Simulation summary

[rev-vdW-DF2//r2SCAN+rVV10] GaEt3 adsorbed on amorphous HfO2 with 6.7 F per nm², molecular adsorption, coverage 0.84 nm⁻² (remark: not checked against measurements; one small patch, and a learned potential made the glass; the surface is metastable, as it has a lower form): electronic adsorption energy ΔE_ads, exothermic negative = -1.11 eV
[RPBE//rev-vdW-DF2] SiI3N(CH3)2 adsorbed on Si/Ti-terminated Ti5Si3(0001) (remark: the same calculation in rev-vdW-DF2 missed its lab check; the program warned about an electronic state): adsorbate binding energy (negative = attractive) = -0.22 eV, ΔEf (references: CH₄(g), NH₃(g), SiH₄(g), HI(g), H₂(g)) = 0.00 eV
[r2SCAN+rVV10//rev-vdW-DF2] CH₃CH₂I on Ru(0001) precovered with C7H11 (2,4-dimethylpentadienyl) at 1.3 per nm², 1.59 nm² cell, dmpd: 2,4-dimethylpentadienyl (remark: the same calculation in rev-vdW-DF2 missed its lab check on clean surfaces): adsorbate binding energy (negative = attractive) = -1.46 eV
[rev-vdW-DF2] RhCl₃* on Si-terminated RhSi(011) (MnP prototype, b < a < c) at a preadsorbed Si coverage of 12.6 nm⁻², lateral cell area: 1.58 nm² (remark: this method missed its lab check on clean surfaces; the surface itself rearranges; the layer rearranges into a higher form than its reference, and a lower one may exist; it may split as it lands; the search may have missed a lower arrangement of the layer): adsorbate binding energy (negative = attractive) = -6.04 eV